thermal ALD of NiSi on Ni/Si-terminated NiSi(010) (axes b < a < c) from Ni(iPr-amd)2, then Si2H6, doses: 10 Pa for 2 s then 100 Pa for 10 s, with 5 s purges, iPr-amd: N,N'-diisopropylacetamidinate by a mean-field microkinetic model on optB88-vdW//rev-vdW-DF2 (worse than guessing on published processes) (remark: this model missed its lab check; growth from the precursor alone may be false; the precursor already loosens a ligand as it lands; the model has no sink for the precursor's carbon, so any that stays limits growth; saturation is unsure, as dense layers rebuild the surface; no growth of NiSi, with solid Si3N4 favoured; that may be false, as this functional puts deposition too far uphill) → net growth per cycle (GPC) of Ni at 100 °C 0.00 atoms/nm², net growth per cycle (GPC) of Si at 100 °C 0.00 atoms/nm², net growth per cycle (GPC) of Ni at 300 °C 0.00 atoms/nm², net growth per cycle (GPC) of Si at 300 °C 0.0056 atoms/nm², net growth per cycle (GPC) of Ni at 400 °C 0.00 atoms/nm², net growth per cycle (GPC) of Si at 400 °C 0.00 atoms/nm²